clean AlN(11-20), neutral Si atom on Al's site, 1.07 nm² cell by r2SCAN+rVV10 (remark: this method missed its lab check; includes a rearrangement of the surface; the reference has a trapped carrier, so it depends on that one's depth) => segregation energy from the fifth atomic layer to the fourth atomic layer (negative if favourable) -0.23 eV